crystal	symmetry	case	method	computed band gap E_g [eV]
Ag2O3	Fdd2	(010) surface, 12.8 Å film	GGA-PBE	0.19
Sr2TiSnO6	No. 225	-	GW (G0W0@PBE)	4.83